DFT results

HSE06 hybrid DFT gives a Mn(Al) center in Ga7AlAs8 [F-43m, no. 216] (an ordered alloy) a nearest-neighbor Mn-As distance (charge state 0) of 2.49 Å, a distance of the Mn atom from the lattice site, charge 0 of 0.03 Å, a nearest-neighbor Mn-As distance (charge state -1) of 2.50 Å and a distance of the Mn atom from the lattice site, charge -1 of 0.02 Å.